Simulation summary

Task: estimate the r2SCAN result for Al4Au5Cu (Immm).
Answer: density 11.5 g/cm³

Q: What does r2SCAN+rVV10 give for Ca4P (Pm-3m)?
A: The density is 1.75 g/cm³.

Q: What does r2SCAN give for EuPt2Si2 (I4/mmm) (remark: elastically unstable)?
A: The density is 11.2 g/cm³.

Q: What does r2SCAN+rVV10 give for Ba5P3 (P63/mcm)?
A: The density is 4.63 g/cm³.

Task: estimate the r2SCAN result for O6Pb2TiZr (Pm).
Answer: density 7.85 g/cm³

Task: estimate the r2SCAN result for Au2ScY (Amm2) (remark: elastically unstable).
Answer: density 9.99 g/cm³

Q: What does r2SCAN give for AlAu3Ga (Pmmn)?
A: The density is 12.8 g/cm³.

Q: What does r2SCAN give for Hf2CrCo3 (R-3m)?
A: The density is 11.4 g/cm³.

Task: estimate the r2SCAN result for BaLa2CuO5 (I4/mcm).
Answer: density 6.74 g/cm³

Task: estimate the r2SCAN result for La2Ru2Zn (Immm) (remark: elastically unstable).
Answer: density 8.47 g/cm³

Q: What does r2SCAN give for MgCo3In2 (P4/mmm)?
A: The density is 7.82 g/cm³.

Task: estimate the r2SCAN result for high-temperature cubic Ni3Sn (remark: elastically unstable).
Answer: density 9.71 g/cm³